First-principles data

Task: estimate the r2SCAN+rVV10 result for an O dangling bond with one Si backbond near the interface of SiO2 on Si0.5Ge0.5(001) pseudomorphic to Si (5.3 Å into the amorphous SiO2 from interface 1, total charge 0, reaction: O-H + H′2 → O-H′ + HH′) (remark: one path at one site in one model; the products have a lower arrangement; the same calculation in HSE06 missed its lab check).
Answer: EFS relative to isolated neutral passivated site + H2(g) -0.02 eV